{"formula": "Pb2Sb2O4ICl", "sg": "Amm2", "xc": "DFT-r2SCAN", "directional harmonic mean hole mass ⟨1/m_h*⟩⁻¹ [m₀]": 2.236}
{"formula": "rhombohedral AsCs₂PPb₂", "sg": "R3m", "case": "SL with (m, n) = (2, 2)", "xc": "DFT-PBEsol", "directional harmonic mean hole mass ⟨1/m_h*⟩⁻¹ [m₀]": 0.418}
{"formula": "monoclinic PbS₃Th", "sg": "P2₁/m", "xc": "DFT-r2SCAN", "directional harmonic mean hole mass ⟨1/m_h*⟩⁻¹ [m₀]": 0.585}
{"formula": "monoclinic Al₂Ga₂SSe₃Te₂", "sg": "Pm", "case": "SL with (m, n) = (2, 2)", "xc": "DFT-r2SCAN", "remark": "doubtful", "directional harmonic mean hole mass ⟨1/m_h*⟩⁻¹ [m₀]": 0.617}
{"formula": "orthorhombic Cd₂HgMgSe₄", "sg": "P222₁", "case": "SL with (m, n) = (2, 2)", "xc": "MGGAC", "directional harmonic mean hole mass ⟨1/m_h*⟩⁻¹ [m₀]": 0.445}
{"formula": "SnPbBiSbO4Cl2", "sg": "Amm2", "case": "1 + 1 superlattice", "xc": "LAK", "directional harmonic mean hole mass ⟨1/m_h*⟩⁻¹ [m₀]": 2.843}
{"formula": "orthorhombic BeCdMgSSe₂", "sg": "Pmm2", "case": "SL with (m, n) = (1, 1)", "xc": "DFT-PBEsol", "directional harmonic mean hole mass ⟨1/m_h*⟩⁻¹ [m₀]": 0.434}
{"formula": "monoclinic BiSbSe₂Te₂", "sg": "Cm", "case": "SL with (m, n) = (1, 1)", "xc": "WC", "remark": "doubtful: the gap is so narrow that the bands may be inverted", "directional harmonic mean hole mass ⟨1/m_h*⟩⁻¹ [m₀]": 0.128}